* Al2 Ba1 Te4 [Cccm]: DFT-PBEsol (remark: without LO-TO splitting) highest optical phonon frequency at Γ 352 cm⁻¹
* Be1 Cd2 Se3 [P3m1]: DFT-r2SCAN (remark: without LO-TO splitting) highest optical phonon frequency at Γ 547 cm⁻¹